DFT results

According to vdW-DF2, the (0001) surface of Ca2Mg4Zn (R-3m) (7.4 Å film) has a surface energy γ of 0.44 J m⁻².